First-principles data

Compound; System; Method; Shortest adsorbate-surface Rh-Rh bond length [Å]; Nearest surface Rh distance from adsorbate O [Å]; Nearest surface Rh distance from adsorbate C [Å]; Nearest surface Rh distance from adsorbate H [Å]; max. C-C bond length (adsorbate) [Å]; Intra-adsorbate Rh–O bond length [Å]
Rh(acac)(cod) adsorbed on Rh(211) precovered with 1.1 acac per nm²; 1.78 nm² cell, acac: acetylacetonate, cod: 1,5-cyclooctadiene; rev-vdW-DF2; 2.62; 2.02; 2.12; 1.92; 1.55; 2.24